DFT (r2SCAN) gives Ba3In2GeSi (Imm2) a volume-normalised absorption cross-section of a small spherical particle in water over 400–700 nm of 13 μm²/μm³ and a volume-normalised absorption cross-section of a small spherical particle in water over 700–1350 nm of 4.5 μm²/μm³.
DFT (r2SCAN) gives Ni6AlSi (P4/mmm) a hyperbolic bandwidth of 0.00 eV and an interband ε2 averaged over 800–2500 nm of 42.